Simulation summary

- TlMgVO4 [Pnma, orthorhombic]: hybrid DFT (HSE06) computed E_gap 2.89 eV